formula & case & functional & remark & E$_{opt}$(-1 → -2) above E$_{V}$ of 4H-SiC [eV] & relaxation energy after the vertical transition from charge -1 to -2 [eV] & E$_{opt}$(-2 → -1) above E$_{V}$ of 4H-SiC [eV] & relaxation energy after the vertical transition from charge -2 to -1 [eV] & offset ΔQ of the potential energy minima in the configuration coordinate diagram, -1/-2 [amu^½ Å] \\
\hline
C on Si's site near the interface of SiO2 on 4H-SiC(1-100) & 2.8 Å into the 4H-SiC from interface 1, at a site bonded to 4 C & HSE & one site in one model; one charge is only metastable; not converged with the cell's size; this method missed its lab check & 3.85 & 0.49 & 2.55 & 0.81 & 1.4 \\